First-principles data

CdSSeZn (space group P3m1, #156), arsenic replacing sulfur (next to 3 Cd and 1 Zn), 1-in-8 replacement by MACE-MPA-0+D3(BJ) (machine-learned potential) => substitution energy 2.0 eV
ZnIn2Se4 (space group I-4), Cd substituting for In (site 1 of 2), 1 in 10 by PBEsol => substitution energy 1.0 eV
GeSb2Te4 (GST-124) (space group R3m, #160), lead replacing antimony (site 2 of 2), 1-in-8 replacement by WC (remark: doubtful: it includes the strain energy of another functional's geometry) => substitution energy -0.5 eV
HfGeO4 (hafnium germanate) (space group Cmmm, #65), antimony replacing germanium, at a (010) biaxial strain of -0.8% (ordered structure's axes), site fraction 1/4 by TPSS (remark: doubtful: it includes the strain energy of another functional's geometry) => substitution energy 1.9 eV
Au5CuSn6 (space group C2/m, #12), gallium replacing gold (site 1 of 3), 1-in-15 replacement by PBEsol => substitution energy 0.4 eV
ordered Ta0.5Nb0.5C (space group R-3m, #166), vanadium replacing niobium, 1-in-7 replacement by PBEsol => substitution energy 0.5 eV
ordered WSe1.75Te0.25 (space group P3m1, #156), antimony replacing selenium (site 2 of 7), 1-in-28 replacement by PBE (remark: doubtful: it includes the strain energy of another functional's geometry) => substitution energy 2.1 eV
Mo4ScTa (space group F-43m, #216), zirconium replacing scandium, 1-in-4 replacement by PET-OMAD-S (machine-learned potential) => substitution energy -0.2 eV